First-principles data

LuLaRu6Si4 [P6/mmm], -3% biaxial strain in the (0001) plane by r²SCAN => theoretical band gap 0.00 eV
Ag2ZnSnS4 (silver zinc tin sulfide) [I-42m], applied [110]–[001] shear of +1.8% by SevenNet-l3i5+D3(BJ) (machine-learned potential) (remark: without LO-TO splitting) => top zone-centre optical mode 324 cm^-1
FePt2Ni9 [Cmmm], +4.5% biaxial strain parallel to (001), zero out-of-plane strain by GGA-PBE => net magnetic moment μ 0.82 μ_B/atom
Pd2Au [Immm] by GGA-PBEsol => unit cell dimension a 2.793 Å, lattice constant b 3.928 Å, lattice parameter c 8.388 Å, mass per unit volume 14.79 g/cm3, average nearest-neighbor distance ⟨dNN⟩ 2.779 Å, d_min(Au–first shell) 2.785 Å